DFT results

* Sn4Pb2TeSe5 (C2): r2SCAN meta-GGA heat of formation -0.47 eV per atom
* ZnMgO2 (Pmmn): MACE-MPA-0 (machine-learned potential) heat of formation -2.13 eV per atom
* YCsSeTe (R3m): r2SCAN+D3(BJ)-ATM+SOC heat of formation -1.85 eV per atom
* ZnAgSrGe2 (I-4m2): DFT (PBEsol) heat of formation -0.41 eV per atom
* Ti6NbMo2Ni3 (Cmmm): PET-OMat-S (machine-learned potential) heat of formation -0.23 eV per atom
* Zn4SrBa (Imm2): TM (remark: doubtful: it includes the strain energy of another functional's geometry) heat of formation -0.11 eV per atom
* Au2Si (Cmc21): r2SCAN+rVV10 (remark: doubtful: it includes the strain energy of another functional's geometry) heat of formation 0.06 eV per atom
* AlGaSb2S6 (R3m): HSE06+D3(BJ) heat of formation -0.64 eV per atom